Calculated properties

crystal, symmetry, system, method, remark, result
dissociative electron attachment to gas-phase TiHCl2 yielding H⁻ and TiCl2, -, -, ωB97M-V//ωB97X-D3(BJ), not checked against measurements, 0 K thermochemical limit for the reaction 1.65 eV
Cd-doped tetragonal (P42/nmc) HfO2 with Cd on 3.12% of cation sites and compensating vacancies on 1.56% of O sites, -, "σ = 0, single SQS configuration, Hf31CdO63", r2SCAN, "not checked against measurements; the tetragonal cell is distorted, and is tetragonal only on average; the atoms moved further after the cell was relaxed, which leaves some stress", "minimum pseudocubic lattice parameter 5.074 Å; pseudocubic lattice parameter bpc, with apc ≤ bpc ≤ cpc 5.074 Å; longest pseudocubic lattice parameter 5.199 Å"
monoclinic zirconia, -, "C_Zr, uncharged defect, carbon relaxed away from the ideal site, effectively an interstitial with an adjacent vacancy", r2SCAN, -, distance r(C–O) to the 7th nearest O (counting atoms neighbouring C or its site before relaxation) 3.33 Å; radial force constant for the 7th shortest C–O contact (counting O atoms neighbouring C or its unrelaxed site) -0.6 eV/Å²; distance r(C–O) to the 8th nearest O (counting atoms neighbouring C or its site before relaxation) 3.36 Å; radial force constant for the 8th shortest C–O contact (counting O atoms neighbouring C or its unrelaxed site) -0.6 eV/Å²
Ti vacancy in a stack of monoclinic HfO2(010) between TiN(001) electrodes, -, "electrode site coordinated to 6 N, 4.2 Å in from interface 1, density per area 9.4×10¹³ cm⁻²", PBEsol, one site in one model; not checked against measurements, formation energy at the electrode's Fermi level (against hcp Ti) 3.92 eV
single adatom of Ni on a one-layer-thick MoS2 sheet, -, -, r2SCAN+rVV10, -, "shortest distance to an S atom at the most stable adsorption site 2.10 Å; perpendicular height over the clean surface's highest atom, in the most favorable site 0.96 Å; q_Bader at the most stable adsorption site 0.41 e; absolute Hirshfeld spin moment of the adatom at its most stable site 0.00 Bohr magnetons"
the reaction Al(CH3)3Cl* + MoOCl3* → Al(CH3)2Cl* + MoO(CH3)Cl3* on Mo(321), -, -, rev-vdW-DF2, "this method missed its lab check; only an estimate, as no saddle converged; further bonds break past the saddle", activation energy relative to the separately adsorbed reactants 0.85 eV
bare ruthenium(0001), -, "reaction Ru(C6H6)(chd) → Ru(chd)* + C6H6* (Ru(C6H6)(chd) = (benzene)(1,3-cyclohexadiene)ruthenium) at a full inhibitor layer of (dimethylamino)trimethylsilane (bound by SiMe3(NMe2) → SiC5H14N* + ½ H2; 1.9 per nm²), 10 Pa gas pressure, 1.57 nm² cell", transition-state theory on optB88-vdW//r2SCAN+rVV10, "not checked against measurements; from a constrained structure, not a true saddle; the inhibitors move aside, over an unknown barrier; the top may be a constrained point on the way into the layer; with estimated vibrations", "log10 of the first-order rate constant for reaction of the adsorbed species, in s⁻¹, at 250 °C 5.7"
reaction AlH3(N(CH3)3)* → AlH2(N(CH3)3)* + H* on Ir(111) precovered with 11.6 Al per nm², -, A = 1.03 nm², harmonic transition-state theory on RPBE//rev-vdW-DF2, "the surface itself rearranges; an adsorbed state may be short-lived; the search may have missed a lower arrangement of the layer; no saddle, as the path falls straight to the products; may be too fast, as any rise to the separated fragments isn't counted", log10 of the rate constant of the forward reaction in s⁻¹ at 200 °C 13.0; log10 of the rate constant of the forward reaction in s⁻¹ at 300 °C 13.1; log10 of the rate constant of the forward reaction in s⁻¹ at 400 °C 13.1
Mo5Ge3, I4/mcm, r2SCAN structure, HSE06, -, "ballistic-limit conductance per cross-sectional area, current crossing the (001) plane 0.460 ×10¹⁵ S/m²; ballistic-limit conductance per cross-sectional area, current crossing the (100) plane 0.404 ×10¹⁵ S/m²; ballistic-limit conductance per cross-sectional area, current crossing the (110) plane 0.377 ×10¹⁵ S/m²; ballistic-limit conductance per cross-sectional area, current crossing the (101) plane 0.444 ×10¹⁵ S/m²; ballistic-limit conductance per cross-sectional area, current crossing the (111) plane 0.438 ×10¹⁵ S/m²"
baddeleyite-type hafnium oxide, -, "Hf_i, spin state with total moment 0 μB for defect charge +4 and 1 μB for defect charge +3", HSE06, an unsure charge correction; such values missed their lab check, emission FWHM at 0 K for electron capture in charge state +4 0.49 eV
Si(100)-(2×1):H (one H per dimer atom), -, "reaction Si-H* + SiMe3(NHSiMe3) → Si-SiMe3* + SiMe3(NH2) (ligand exchange on a hydrogen-ended surface), simulation cell of area 1.18 nm²", HSE06-D3(BJ)//r2SCAN+rVV10, not checked against measurements, "binding energy of the reactant to the surface (negative if bound) -0.63 eV; ΔE_rxn (separated reactants → separated products) 0.06 eV; energy change on going from infinitely separated reactants to surface-bound products, before any desorb -0.42 eV; energy required to desorb the gaseous product 0.48 eV"
electron-induced loss of a singly charged chlorine cation from gas-phase CuHCl leaving neutral CuH and 2 free electrons, -, -, ωB97M-V//ωB97X-D3(BJ), not checked against measurements; the double hybrid and the other functionals disagree, 0 K thermochemical limit for the reaction 15.49 eV
gas-phase dissociative ionization e⁻ + Cu(acac)(PH3) → Cu(acac) + PH3⁺ + 2 e⁻, -, acac: acetylacetonato, ωB97M-V//ωB97X-D3(BJ), not checked against measurements, 0 K thermochemical limit for the reaction 11.14 eV
pristine RuAl (110) facet, -, "intact adsorbed acetic acid, θ = 1.00 nm⁻²", r2SCAN on r2SCAN+rVV10 geometries, -, post-adsorption work function φ 4.08 eV
amorphous SiO2 surface with OH at an areal density of 4.1 nm⁻², -, "C atom (in C3H9OSi; bonded to 3 H and O) of the adsorbed product of the step O-H* + SiMe3(OMe) → O-SiMe2(OMe)* + CH4, θ = 0.69 nm⁻²", HSE06 ΔSCF on r2SCAN+rVV10 geometries, "its lab check passed, but had no case like this; one small patch, and a learned potential made the glass; the surface is metastable, as it has a lower form; the product may have lower forms", "C 1s BE (vs. E_vac of the adsorbate-free surface, one-point calibration to experiment) 292.23 eV"
gas-phase reaction SiH2Me2 → SiHMe + CH4, -, -, PBE0-D3(BJ), the same calculation in ωB97M-V missed its lab check, "HTS − H_reactants at 298 K, single step 297.1 kJ/mol; ΔS‡ (298 K, 1 bar), one step 17 J/(mol K)"